Simulation summary

monoclinic CdIn3GeN5 (P21)
functional: the study of doping limits (r2SCAN, against HSE06's band edges)
EC − EF at the n-type doping limit: -1.72 eV
p-type Fermi level limit above Ev: 2.25 eV